First-principles data

We ran SevenNet-0 (machine-learned potential) on B2 PdCu in Pm-3m (+2.4% (001) biaxial strain, out-of-plane dimension fixed) (remark: without LO-TO splitting) and found that its highest optical phonon frequency at Γ is 172 cm^-1. When rock-salt tantalum carbide in Fm-3m (+1.6% (001) biaxial strain, out-of-plane dimension fixed) is calculated with PET-OMAD-S (machine-learned potential) (remark: without LO-TO splitting), the highest optical phonon frequency at Γ is 567 cm^-1. We ran DFT (PBEsol) on L10 AuCu in P4/mmm (+0.5% biaxial strain in the (001) plane) (remark: without LO-TO splitting) and found that its highest optical phonon frequency at Γ is 203 cm^-1. When half-Heusler TiCoAs in F-43m is calculated with PET-OMat-S+D3(BJ) (machine-learned potential) (remark: without LO-TO splitting), the highest optical phonon frequency at Γ is 296 cm^-1.